First-principles data

PtNi7 (P-6m2), +0.5% uniaxial strain along [11-20] by r2SCAN → magnetic moment 0.67 μB per atom
SmIn2O4Cl (P4/mmm), cell parameters taken from SmBi2O4Cl by PBEsol → magnetic moment 0.61 μB per atom
vanadium dioxide(R), uniaxial strain ε = +1.5% along [110] by HSEsol → magnetic moment 0.33 μB per atom
TiTaFeCo (F-43m) by r2SCAN → magnetic moment 0.45 μB per atom
UPtP2 (P4/nmm) by HSE06 → magnetic moment 0.46 μB per atom
FePt6Ag (P4/mmm) by PBEsol → magnetic moment 0.54 μB per atom
FeAu2In (Pmmm) by LDA → magnetic moment 0.00 μB per atom
MnFeSe2 (P-4m2), uniaxial strain ε = +3% along [001] by r²SCAN+rVV10 → magnetic moment 1.02 μB per atom